First-principles data

Task: estimate the PBEsol result for a titanium atom occupying a hafnium lattice site in HfSn$_2$ in P6$_2$22 (Ti doping level: 11.1%).
Answer: density of states N(E) averaged over approximately E$_F$ ± 0.4 eV 0.419 states/eV per atom

Q: What does PBE give for the (110) cubic ZnS surface (7.7 Å slab)?
A: The average nearest-neighbor distance ⟨d$_{NN}$⟩ is 2.297 Å, the separation of the film's two opposite outermost atomic planes is 6.071 Å and the minimum nearest-neighbour distance is 2.280 Å.

Task: estimate the LDA result for a sheet of ZrSnS4.
Answer: electron affinity (EA) 6.53 eV

Task: estimate the LDA result for the (010) PdPt$_5$Ge$_3$ surface in Amm2 (5.9 Å slab).
Answer: work function Φ 5.43 eV

Task: estimate the r2SCAN+rVV10 result for a free-standing 2D crystal of MnCrAl$_2$O$_4$Cl$_4$ in Fmm2 (1-layer-thick film).
Answer: largest local magnetic moment (spin contribution) 3.297 Bohr magnetons

Task: estimate the WC result for a (110)-oriented film of Y$_2$Si$_2$O$_7$ (ca. 11 Å thick, outermost oxygen exchanged for sulfur).
Answer: ionization potential 6.62 eV

Q: What does PBEsol give for the (110) surface of HfCd in P4/nmm (4.3 Å film)?
A: The surface energy per unit area is 1.46 J m⁻².

Task: estimate the PBE result for HfZrC in Pmn2$_1$.
Answer: density of states N(E) averaged over approximately E$_F$ ± 0.4 eV 0.620 states/eV per atom